iron aluminum sulfide (FeAl$_2$S$_4$) (P-3m1)
functional: r²SCAN+rVV10
density: 2.84 g/cm³
energy above competing phases: 50 meV/atom
cohesive energy: 4.54 eV/atom

R-Nb$_2$O$_5$
functional: r²SCAN
density: 4.50 g/cm³
energy above competing phases: 8 meV/atom
cohesive energy: 6.75 eV/atom
lab value: Nb2O5 (phase not stated): density = 4.6 g/cm³ (given as specific gravity), cohesive energy = 6.79 eV per atom

neodymium tantalum oxide (Nd$_3$TaO$_7$) (Cmcm)
functional: HSE06
density: 7.64 g/cm³
energy above competing phases: 10 meV/atom

Ca3Cu2O5 (Immm)
functional: r²SCAN+U
theoretical least direct gap: 1.84 eV

yttrium indium selenide (YInSe$_3$) (R3m)
functional: ensemble Monte Carlo (on r²SCAN's valleys corrected by HSE06)
fall of the electrons' velocity between the field of its maximum and twice that field: 27 %
maximum drift velocity of electrons: 1.21 10⁷ cm/s
field at which electrons reach 90% of their maximum velocity: 39 kV/cm
electron mobility along the field by Monte Carlo: 350 cm²/(V s)
field at the electrons' peak velocity: 55 kV/cm
mean energy of electrons at 100 kV/cm: 0.535 eV

Mg2InSbN4 (Pmn21)
functional: PBEsol-1/2
excess of the least direct gap over the band gap in PBEsol-1/2: 0.00 eV

wurtzite-stannite Cu2ZnGeS4 (Pmn21)
functional: HSE06
theoretical band gap: 1.80 eV
lab value: band gap = 2.1 eV (orthorhombic)

Mg4 S3 Te1 (R3m)
functional: r²SCAN+rVV10
theoretical least direct gap: 1.80 eV